Computed values

[LDA] Ta₂RuCo (P4/mmm): density of states within about 0.4 eV of the Fermi level = 1.067 states/eV per atom, largest spin moment on one atom = 0.881 μB
[HSE06] Au₂In₂Sb (P3m1): calculated band gap = 0.00 eV
[HSE06] FeNiSe4 (P21/c) (remark: doubtful): formation energy = -0.39 eV/atom
[HISS] NbV₄Co (F4̄3m): density of states within about 0.2 eV of the Fermi level = 0.479 states/eV per atom, spin polarisation near the Fermi level = -12.60 %, largest spin moment on one atom = 2.207 μB
[r2SCAN] lithium tetrachlorogallate (I4̄), under an applied pressure of 0.5 GPa: calculated band gap = 5.34 eV
[r2SCAN] LiMgLa₂Ru₂Si₄ (C222): density of states within about 0.2 eV of the Fermi level = 0.695 states/eV per atom
[r2SCAN] TiTa₂NiSi₄ (Pm): formation energy = -0.41 eV/atom
[r2SCAN] SnBi₂ZrO₆ (R3), +3% shear deformation between [0001] and [11̄00]: energy relative to the unstrained cell = 0.421 meV/atom, shear stress = 0.315 GPa
[LDA] NbTi2Te6 (C2/m): density of states within about 0.2 eV of the Fermi level = 0.671 states/eV per atom
[HSE06] CaZnOTe (P6₃mc), fixed SrZnOTe cell: calculated band gap = 2.50 eV
[HSE06] B₂PAs (R3m), +2.4% (101̄0) biaxial strain, out-of-plane dimension fixed: calculated band gap = 1.58 eV
[MACE-MPA-0 (machine-learned potential)] Co12Ag3Pd (P-6m2): bulk modulus = 161 GPa